Calculated properties

Formula & Space group & Case & Method & Remark & Result \\
\hline
Zn5S4Te & I-4 & - & AM05 & - & volume per atom 21 Å³ per atom \\
Mo$_3$Rh$_2$Co & P-6m2 & P = 8 GPa & DFT-HSE06 & doubtful: the run may have ended in a false, metastable or unconverged electronic or spin state; without LO-TO splitting & highest optical phonon frequency at Γ 382 cm^-1 \\
orthorhombic TiYB4 & Pmmm & periodic 1/1 multilayer & DFT-PBEsol & - & λ$_{ep}$ 0.291; electron mean free path at 300 K 12.20 nm \\
ordered Ca$_2$AuSb$_{0.5}$P$_{0.5}$ & P2/m & in the unit cell of Ca$_4$Au$_2$AsP & DFT-PBEsol & without LO-TO splitting & highest optical phonon frequency at Γ 264 cm^-1 \\
body-centered cubic molybdenum & - & - & DFT-HSE06 & - & near-Fermi-level density of states (DOS, window half-width ≈ 0.2 eV) 0.443 states/eV per atom; mean Fermi speed 9.698 10⁵ m/s \\
ordered MgS$_{0.5}$Se$_{0.25}$Te$_{0.25}$ & I-42m & - & M06-SX & - & computed minimum direct band gap 3.269 eV \\
Sc3HfZr2Ni6 & C2/m & +2% biaxial strain in the (001) plane & HISS & - & computed band gap 0.0 eV \\
ordered K$_{0.5}$Li$_{0.5}$GaS$_2$ & I-4 & - & DFT-r2SCAN & - & average electron effective mass 0.37 m₀ \\
NbIrCo & P6$_3$/mmc & - & PET-OMat-S (machine-learned potential) & - & C44 93.42 GPa; VRH Poisson's ratio 0.303; longitudinal acoustic velocity (polycrystalline average) 5.431 km s⁻¹; v$_t$ (polycrystal) 2.885 km s⁻¹; θ$_D$ from elastic constants 396.8 K \\
GaAl$_2$BN$_4$ & I-42m & (001) biaxial strain, ε$_∥$ = -3%, ε$_⊥$ = 0 & DFT-HSE06 & - & computed minimum direct band gap 4.516 eV \\
ScTiAg$_2$ & Pmma & in the unit cell of ScTiPt$_2$ & DFT-r2SCAN & - & near-Fermi-level density of states (DOS, window half-width ≈ 0.2 eV) 0.808 states/eV per atom \\
K2TlCl3 & Immm & +1.5% biaxial strain in the (100) plane & DFT-HSE06 & - & a-axis lattice constant 4.467 Å; length of lattice vector b 6.496 Å; unit cell dimension c 13.82 Å; ρ$_{calc}$ 3.222 g/cm^3; mean nearest-neighbour distance 3.187 Å; minimum first-shell distance around Tl 3.248 Å \\
CaMgAl & Imma & - & SevenNet-0 (machine-learned potential) & - & G$_{VRH}$ 18.07 GPa; E$_{VRH}$ 47.46 GPa; VRH Poisson's ratio 0.313; longitudinal acoustic velocity (polycrystalline average) 5.658 km s⁻¹; v$_t$ (polycrystal) 2.950 km s⁻¹; θ$_D$ from elastic constants 339.0 K \\
AlIn$_2$Se$_2$S$_2$ & C2/m & - & DFT (LDA) & - & near-Fermi-level density of states (DOS, window half-width ≈ 0.4 eV) 0.226 states/eV per atom \\
Rb$_3$GaF$_6$ & P-1 & - & PET-MAD-S 1.6+D3(BJ) (machine-learned potential) & - & volume per atom 18 Å³ per atom \\
Sr$_8$CoIrAu$_2$ & I4/mmm & - & DFT-PBEsol & - & ρ$_{calc}$ 5.675 g/cm^3; mean nearest-neighbour distance 3.130 Å; a-axis lattice constant 7.311 Å; unit cell dimension c 14.74 Å; mean interatomic distance between iridium and its 8 nearest neighbouring atoms 3.108 Å; mean interatomic distance between cobalt and its 8 nearest neighbouring atoms 3.135 Å \\